Calculated properties

compound & space group & case & method & calculated band gap [eV] \\
\hline
GaAs$_5$Se$_6$Te$_3$ & P3m1, no. 156 & +3% biaxial strain parallel to (0001) & HSE06+D3(BJ) & 0.60 \\